## monoclinic Cd₄S₂SeTe (010) in Cm, thickness t = 6.4 Å
DFT (r2SCAN) results
E_vac − E_CBM: 3.82 eV

## M'-yttrium orthotantalate (010) in P2/c, thickness t = 16.3 Å
DFT-LDA results
E_vac − E_CBM: 3.92 eV